Calculated properties

Cu₆TaTi₂ (P6/mmm, No. 191) | EAM (force field) | incompressibility: 120 GPa
W₆TiTa (P4/mmm, No. 123) | GGA-PBEsol | incompressibility: 280 GPa
MgSr₄S₅ (I4/mmm, No. 139) | GGA-PBEsol | incompressibility: 55 GPa
InVSe2 (P-6m2) | HSE | incompressibility: 52 GPa
Sc₃RbK₂S₆ (Cm, No. 8) | GGA-PBEsol | incompressibility: 52 GPa
Ga₄InAs₄Sb (Imm2, No. 44) | GGA-PBEsol | incompressibility: 62 GPa
Sr₃PBr₃ (Pm3̄m, No. 221) | PBEsol+D3(BJ)-ATM | incompressibility: 38 GPa
Hf₂CaSrO₆ (Imm2, No. 44) | HSE03+SOC | incompressibility: 169 GPa
K₂Te₅ (C2/m, No. 12) | GGA-PBEsol | incompressibility: 21 GPa
RhTlF₆ (R3̄, No. 148) | GGA-PBEsol | incompressibility: 35 GPa
Cu₂CoCa (R3m, No. 160) | GGA-PBEsol | incompressibility: 72 GPa
Zn₃S₂Te (I4̄m2, No. 119) | LDA | incompressibility: 84 GPa
Hg₃Cd₃Se₂TeS₃ (Cm, No. 8) | Stillinger-Weber (force field) | incompressibility: 57 GPa
SrBa₂S₃ (Immm, No. 71) | PET-OMAD-S (machine-learned potential) | incompressibility: 47 GPa
Al₄Ti₂Sc (I4/mmm, No. 139) | PET-OMAD-S (machine-learned potential) | incompressibility: 90 GPa
Sc2CoAl8 (P4/mmm) | GGA-PBEsol | incompressibility: 100 GPa